DFT results

PBEsol ΔSCF on r²SCAN geometries gives a Ta atom (bonded to 5 N at 2.17 to 2.27 Å and 1 Ta at 2.85 Å; 2.1 Å from the defect's centre; 4.5 Å into the electrode from the electrode's other outer plane) at an N vacancy (4.4 Å into the electrode from the electrode's outer plane) in a stack of TaN(001)/a-HfO₂/TaN(001) stack with 4.8 extra O atoms per nm² (remark: atoms' shifts narrowly missed their lab check; one small model of the interface; the stack has a lower, rebuilt form) a core-level Ta 4f binding-energy shift (relative to the same atom without the defect) of -0.57 eV, an initial-state part of the Ta 4f shift (relative to the same atom without the defect) of -0.70 eV and a final-state (screening) part of the Ta 4f shift (relative to the same atom without the defect) of 0.13 eV.